Computed values

We ran r2SCAN on InScLa (space group P4/nmm) and found that its bulk modulus is 50 GPa.
When PbCrReO6 (space group P312) is calculated with HSE06, the sizes of the largest moments within atomic spheres (Cr) is 2.42 μB.
When SnNa₂Br₆ (space group P3̄1m) is calculated with r2SCAN+rVV10, the elastic constant (C11) is 29.6 GPa, the elastic constant (C12) is 9.8 GPa, the elastic constant (C13) is 3.1 GPa, the elastic constant (C33) is 17.8 GPa, the elastic constant (C44) is 2.0 GPa and the elastic constant (C15) is 1.0 GPa.
We ran r2SCAN on InMg₈ (space group I4/mmm) and found that its width of hyperbolic range is 0.00 eV and its mean interband ε2 from 800 to 2500 nm is 66.
We ran HSE06 on PdAg₂F₄ (space group P2₁/c) and found that its computed least direct gap is 3.01 eV and its computed band gap with spin-orbit coupling is 2.85 eV.
When ZnTa₄B (space group P4/mcc) is calculated with r2SCAN, the mean interband ε2 from 800 to 2500 nm is 36.
We ran r2SCAN on AgCrZrS4 (space group Imma) and found that its largest spin moment within a sphere is 2.78 μB and its best other order less best altermagnet is -30 meV per magnetic atom.
We ran r2SCAN on Sr₃H₅F (space group Cmcm) and found that its energy above hull is 83 meV/atom, its cohesive energy is 3.17 eV/atom and its density is 3.37 g/cm³.
When AlB₁₂H₁₂ (space group P1̄) is calculated with r2SCAN+rVV10 shifted to the HSE06 gap, the refractive index at 589 nm (nearly perpendicular to the ac plane) is 2.00, the refractive index at 589 nm (nearly perpendicular to the ab plane) is 2.12 and the refractive index at 589 nm (at 4° from a) is 2.38.
We ran r2SCAN+U shifted to the HSE06 gap on CaMoP₂O₈ (space group C2/m) and found that its refractive index at long wavelengths is 1.84, its electronic permittivity is 3.38, its refractive index at 589 nm is 1.90, its birefringence at long wavelengths is 0.135, its birefringence at 589 nm is 0.190 and its onset of direct absorption at 1 per μm is 3.06 eV.
We ran r2SCAN on Al₅IrMg (space group P4/mmm) and found that its unscreened plasma energy of free electrons is 4.89 eV, its least unscreened plasma energy over polarisations is 4.81 eV, its lowest plasmon is 16.71 eV, its plasmonic quality −ε1/ε2 at 633 nm is 0.21, its sunlight absorbed by an opaque piece is 34 % and its daylight through a 10 nm film is 13 %.
When CrCa₃N₄ (space group Pbca) is calculated with r2SCAN shifted to the HSE06 gap, the refractive index at 589 nm (along a) is 2.63, the refractive index at 589 nm (along b) is 2.67 and the refractive index at 589 nm (along c) is 2.71.
We ran r2SCAN+rVV10 on KCaYBr6 (space group P-31c) and found that its quadrupole coupling size (Br) is 59.8 MHz and its highest NQR line (Br) is 32.4 MHz.
When C₂₄H₂₃NO₅S (space group P1) is calculated with r2SCAN+rVV10, the electrons per atom (filled shells, C 2p) is 2.7, the band centre from the valence band top (filled shells, C 2p) is -5.09 eV, the electrons per atom (filled shells, H 1s) is 0.7, the band centre from the valence band top (filled shells, H 1s) is -5.87 eV, the electrons per atom (filled shells, O 2p) is 4.5 and the band centre from the valence band top (filled shells, O 2p) is -4.19 eV.
When GaCuHf (space group P6₃/mmc) is calculated with r2SCAN, the quadrupole coupling size (Cu) is 12.0 MHz, the highest NQR line (Cu) is 6.01 MHz, the field gradient Vzz (Ga) is 8.67 ×10²¹ V/m², the field gradient's asymmetry (Ga) is 0.00, the quadrupole coupling size (Ga) is 35.9 MHz and the highest NQR line (Ga) is 17.9 MHz.
We ran r2SCAN on In₂ZnLa₃ (space group P4/mmm) and found that its plasma frequency is 3.17 eV, its rms Fermi velocity is 3.96 ×10⁵ m/s, its resistivity times mean free path is 24.4 ×10⁻¹⁶ Ω m², its lowest plasma frequency is 3.12 eV, its highest plasma frequency is 3.19 eV and its resistivity times mean free path along best axis is 23.2 ×10⁻¹⁶ Ω m².